Computed values

r²SCAN+U+rVV10 gives HgCoCl4 in P-42c a principal EFG component Vzz at the Co site of 0.87 ×10²¹ V/m², a Co quadrupolar asymmetry parameter ηQ of 0.87, a Co quadrupolar coupling magnitude of 8.87 MHz, a Co NQR frequency ν_NQR (highest line) of 1.75 MHz, a principal EFG component Vzz at the Cl site of -12.6 ×10²¹ V/m² and a Cl quadrupolar asymmetry parameter ηQ of 0.85.